L12 NbCo3 by DFT (r2SCAN) -> phonon-limited resistivity at 300 K 9.8 μΩ cm
Ag2Ga2TeSe3 (space group C2, No. 5) by WC -> computed band gap 0.22 eV
Mg2ZnCdSn2O8 (space group Imm2, No. 44) by r²SCAN+D3(BJ)-ATM -> volume 12.0 Å³ per atom
CdHgSSe (space group R3m, No. 160) by DFT (r2SCAN) -> density 6.420 g/cm³, mean distance to the nearest neighbour 2.596 Å, lattice constant a 4.263 Å, lattice constant c 41.80 Å, mean distance from the Hg site to its 4 nearest neighbours 2.607 Å
WNiGa (space group P-62m, No. 189) by hybrid DFT (HSE06) -> density of states within about 0.2 eV of the Fermi level 0.666 states/eV per atom
MoIr5 (space group Cmmm, No. 65) by HSE12s -> volume 14.0 Å³ per atom
HfTaNbIr (space group F-43m) by PET-OMAD-S (machine-learned potential) (remark: without LO-TO splitting) -> highest zone-center phonon 211 cm⁻¹
SrMgCu2Ge2 (space group P-3m1, No. 164) by DFT-PBEsol -> formation energy -0.37 eV per atom
AuRhS2 (space group R-3m, No. 166) by hybrid DFT (HSE06) -> density 8.001 g/cm³, mean distance to the nearest neighbour 2.313 Å, lattice constant a 3.549 Å, lattice constant c 20.78 Å, mean distance from the Au site to its 2 nearest neighbours 2.299 Å
Cd4SnSe5 (space group I4/mmm), -1% uniaxial strain along [110] by PET-MAD-S 1.6 (machine-learned potential) -> volume 23.6 Å³ per atom
Zn2Pb2AsP2Sb (space group C2, No. 5) by DFT-PBEsol -> bulk modulus 55 GPa
CsTl2BiF6 (space group R3, No. 146) by DFT-PBEsol (remark: without LO-TO splitting) -> highest zone-center phonon 420 cm⁻¹